{"compound": "monoclinic Pu₃Au₄Zn₂", "space_group": "C2/m, No. 12", "method": "DFT-r2SCAN", "V/N [Å³/atom]": 21.5}
{"compound": "triclinic C₁₄H₁₁FN₂OS", "space_group": "P-1, No. 2", "method": "r2SCAN+rVV10", "me* at 3° from the (100) plane normal [mₑ]": 3.2, "effective mass mn* for electrons 6° away from the c axis [mₑ]": 11, "effective mass of electrons (6° from the normal to the a–c plane) [mₑ]": 21}